When a neutral Ir vacancy in tetragonal TiMo5Ir2 [#115] (32-atom simulation cell, with respect to the elemental phases) is calculated with PET-OMat-S (machine-learned potential), the formation energy is 3.5 eV. When the neutral Sn self-interstitial in monoclinic Hf2Sn2S5Te3 [#8] (36-atom simulation cell, with respect to the elemental phases) is calculated with LDA (remark: doubtful: it includes the strain energy of another functional's geometry), the formation energy is -0.8 eV. When a neutral Ti-on-Cu antisite in TiCuAl6 [P4/mmm] (32-atom cell, from the pure elements) is calculated with r2SCAN, the formation energy is -1.8 eV. When a neutral Ta vacancy in TaCo2Al5 [I4/mmm] (40-atom cell, from the pure elements) is calculated with HSE06 (remark: doubtful: it includes the strain energy of another functional's geometry), the formation energy is 1.6 eV. We ran HSE06 on a neutral F vacancy (site 8 of 10) in triclinic CrZnSF5 [#1] (32-atom simulation cell, with respect to the elemental phases) (remark: doubtful: a label or description may not fit the structure that was computed) and found that its formation energy is 2.4 eV. When neutral Ga on the Co site in tetragonal Zr4CoGa [#124] (24-atom simulation cell, with respect to the elemental phases) is calculated with BEEF-vdW (remark: doubtful: it includes the strain energy of another functional's geometry), the formation energy is -0.4 eV. We ran HSE06 on a neutral Si vacancy (site 2 of 6) in monoclinic Si6CGe5 [#6] (24-atom simulation cell, with respect to the elemental phases) (remark: doubtful: it includes the strain energy of another functional's geometry) and found that its formation energy is 2.8 eV. When a neutral Ge vacancy (next to 2 Si and 2 Sn) in SnSiGe2 [Pm] (32-atom cell, from the pure elements) is calculated with HSE06 (remark: doubtful: it includes the strain energy of another functional's geometry), the formation energy is 2.3 eV. We ran PBEsol on a neutral Zr vacancy (15-fold site) in monoclinic Zr2PdGe2 [#12] (30-atom simulation cell, with respect to the elemental phases) and found that its formation energy is 3.6 eV. When neutral Bi on the In site in orthorhombic MgInBi [#62] (24-atom simulation cell, with respect to the elemental phases) is calculated with HSE06 (remark: doubtful: it includes the strain energy of another functional's geometry), the formation energy is 0.6 eV. When a neutral O vacancy in Ba5Au2O8 [I4/mmm] (30-atom cell, from the pure elements) is calculated with r2SCAN, the formation energy is 2.6 eV. When a neutral Cl vacancy in monoclinic AlSCl [#11] (48-atom simulation cell, with respect to the elemental phases) is calculated with r2SCAN+D3(BJ), the formation energy is 3.8 eV.